Task: estimate the PBEsol result for an adsorbed Mo monomer on Ti(0001) stretched biaxially by 1.5% (remark: functionals disagree on its spin).
Answer: distance to the nearest Ti atom (at the easiest hop's saddle) 2.25 Å, height above the clean surface's outermost atom (at the easiest hop's saddle) 1.47 Å and magnitude of its Hirshfeld spin moment (at the easiest hop's saddle) 0.01 μB